Calculated properties

compound  symmetry  case  theory  remark  result
MgLa2SiO6  R-3, rhombohedral  -  r²SCAN  -  orientationally averaged effective hole mass (harmonic average) 1.778 m0; stiffness matrix element C11 296.5 GPa; stiffness matrix element C13 99.64 GPa; stiffness matrix element C33 370.8 GPa; stiffness matrix element C44 103.3 GPa
C23H6F10O2S2  P-1, triclinic  pressure: 2 GPa  HSE06+D3(BJ)  doubtful  orientationally averaged effective hole mass (harmonic average) 2.041 m0
MgLuCu2  Fm-3m  -  DFT-LDA  -  formation enthalpy -0.19 eV atom⁻¹
SrAl2SnO6  P-3m1  -  MACE-MPA-0+D3(BJ) (machine-learned potential)  -  isotropic shear modulus μ (Hill approximation) 47.95 GPa; modulus of elasticity (Hill average) 130.3 GPa; stiffness matrix element C11 172.4 GPa; stiffness matrix element C12 117.4 GPa; stiffness matrix element C13 147.7 GPa; stiffness matrix element C33 284.2 GPa
TiAlMo12  P2/m, monoclinic  pressure: 3 GPa  r²SCAN  -  atomic volume 15.4 Å3/atom
K2CuC2O6  Fdd2, orthorhombic  -  HSE  -  calculated band-gap energy 3.84 eV
Pt7Al  Fm-3m  -  PET-OMAD-S (machine-learned potential)  -  lowest Γ-point phonon frequency excluding acoustic modes (imaginary reported as negative) 61.73 1/cm
Lu2Pt5Si2  P4/mmm, tetragonal  -  PET-OMat-S (machine-learned potential)  -  formation enthalpy -1.11 eV atom⁻¹
SrHgS2O8  R-3  -  HSE  -  calculated lowest direct band-gap energy E_dir 5.077 eV
RuCo3NiAg3  P1, triclinic  P1 ordering, 47% unlike pairs  MACE-MPA-0 (machine-learned potential)  -  atomic volume 14.0 Å3/atom
Hf3Si3N8  C2, monoclinic  -  PET-OMAD-S+D3(BJ) (machine-learned potential)  -  lowest Γ-point phonon frequency excluding acoustic modes (imaginary reported as negative) 99.80 1/cm
CdHgS2  Pna21  +1.5% biaxial strain in the (001) plane, other dimensions held  mTASK  -  conduction-band effective mass 0.16 m0
InCoSb  F-43m  -  r²SCAN  -  atomic volume 19.4 Å3/atom
In3GaAl2Sb5P  Cm, monoclinic  -  PET-MAD-S 1.6 (machine-learned potential)  without LO-TO splitting  highest phonon wavenumber at q = 0 (without LO–TO splitting) 391 1/cm
BaAl2TiO6  P4/mmm  -  LAK  -  atomic volume 10.5 Å3/atom
B3P2As  Pmm2, orthorhombic  -  PET-OMat-S (machine-learned potential)  -  formation enthalpy -0.27 eV atom⁻¹